{"formula": "dried amorphous SiO2 with 1.4 × 10¹⁴ free OH/cm² and strained, exposed surface Si", "case": "reaction O-H* + Hf(MeCp)2Me(OMe) → O-Hf(MeCp)2(OMe)* + CH4 (Hf(MeCp)2Me(OMe) = methoxo(methyl)bis(methylcyclopentadienyl)hafnium), surface cell area 1.45 nm²", "xc": "r2SCAN+rVV10", "remark": "one patch of a glass that a learned potential made; the slab has a lower form", "H-C distance at the transition state (a bond that the reaction forms) [Å]": 1.60, "Hf-O distance at the transition state (a bond that the reaction forms) [Å]": 2.39, "O-H distance at the transition state (a bond that the reaction breaks) [Å]": 1.04, "Hf-C distance at the transition state (a bond that the reaction breaks) [Å]": 2.50, "lower bound on the transition state's imaginary frequency [cm-1]": 197}
{"formula": "pristine Pt(111)", "case": "reaction C4H7O* + H2O → butanal + OH* at a full inhibitor layer of butanal (bound by butanal → C4H7O* + ½ H2; 5.4 per nm²), surface cell area 1.67 nm²", "xc": "r2SCAN+rVV10", "H-C distance at the transition state (a bond that the reaction forms) [Å]": 1.32, "O-H distance at the transition state (a bond that the reaction breaks) [Å]": 1.74, "C-Pt distance at the transition state (a bond that the reaction breaks) [Å]": 2.30, "lower bound on the transition state's imaginary frequency [cm-1]": 293, "zero-point correction to the transition-state energy (relative to the separated reactants) [eV]": -0.04}